Simulation summary

* MgScPtAu [F-43m]: HSE06 mean density of states in a window of roughly ±0.2 eV centred on EF 0.413 states/eV per atom, mean carrier speed at the Fermi energy 9.732 10⁵ m/s, shear modulus (VRH average) 39.84 GPa, E_VRH 107.2 GPa, c11 149.3 GPa, c12 99.56 GPa
* ZnGaAlO4 [I-4, no. 82]: r²SCAN+D3(BJ) volume per atom 12 Å³ per atom